First-principles data

* SiO2 layer on the 4H-SiC(11-20) surface, Si atom (bonded to 3 O at 1.61 to 1.72 Å and 1 C at 1.79 Å; 2.9 Å from the defect's centre; 0.5 Å into the amorphous SiO2 from the interface) at Si on C's site (charge +4; 2.4 Å into the 4H-SiC from the interface) in a stack: HSE06 ΔSCF (remark: atoms' shifts narrowly missed their lab check; one small model of the interface; includes a wider rearrangement of the stack; atoms move off their sites; the frozen core made Si's shifts 12% too large in test molecules) core-level Si 2p binding-energy shift (relative to the same atom without the defect) 4.15 eV